First-principles data

Q: What does rev-vdW-DF2 give for the reaction Ru(tmm)(CO)2* → Ru(tmm)(CO)* + CO* on Ru(0001) (tmm: trimethylenemethane) (remark: the barrier may be too low, as DFT didn't follow the whole path)?
A: The Ru-C distance in the transition state (breaking bond) is 3.21 Å, the magnitude of the transition state's imaginary frequency (rigid slab) is 82 cm-1, the net Bader charge on the adsorbate in the transition state is -0.78 e and the zero-point correction to the forward barrier is -0.04 eV.